Formula  Symmetry  Case  Theory  Remark  Result
monoclinic SnGe₄  Cm, #8  neutral V_{Ge} center (site 3 of 8), 30-atom simulation cell  r²SCAN  doubtful: a label or description may not fit the structure that was computed  average outward breathing displacement of the defect's nearest neighbours -0.593 Å
La3ScCo4Ge2Si2  I4mm  -  PBEsol  doubtful: it relaxed to a cell whose proportions differ from the given one's by over 8%  theoretical electronic band gap 0.00 eV
tetragonal GaAlIn₄Zr₆  I4/mmm, #139  -  r²SCAN  -  bulk modulus 103 GPa
ZrCo2BSi  I4mm  Al substituting for B, 1 in 5  GAM  -  average DOS within approximately ±0.4 eV of the Fermi level 0.602 states/eV per atom
(11-20) rhombohedral AgMgCl₃ surface  R-3, #148  9.7-Å-thick slab  HISS  -  theoretical direct band gap 5.067 eV
cubic Ni₃CrTe₄  P-43m, #215  neutral V_{Te} center, 32-atom simulation cell  BLYP  -  average DOS within approximately ±0.4 eV of the Fermi level 0.782 states/eV per atom; maximum spin magnetic moment on a single atom 0.089 μ_B
monoclinic Hf₂YN₃  C2/m, #12  C_{N} center (site 1 of 2), substituted fraction x = 1/15  BEEF-vdW  -  average DOS within approximately ±0.4 eV of the Fermi level 0.232 states/eV per atom
(010) fergusonite TaTbO₄ surface  -  10.9-Å-thick slab  PBEsol  -  electron affinity χ 5.11 eV
trigonal Zr₅Hf₃N₈  P3m1, #156  -  r2SCAN+SOC  -  formation enthalpy -1.89 eV per atom
SnCu₂LaSb  -  (110) slab, ~9 Å thick ({100} of the parent tetragonal lattice), outermost Cu replaced by Zn  HSE06  -  average DOS within approximately ±0.2 eV of the Fermi level 0.162 states/eV per atom
triclinic AlIn₅As₄Sb₂  P1, #1  Se_{Sb} center (next to 1 Al and 3 In), substituted fraction x = 1/4  optPBE-vdW  -  theoretical E_gap (HOMO-LUMO) 0.000 eV
rhombohedral Al₂Ga₄InAs₇  R3m, #160  neutral V_{Ga} center (site 3 of 4), pure-element reservoirs, 42-atom supercell  SevenNet-0 (machine-learned potential)  -  formation energy E_f 2.23 eV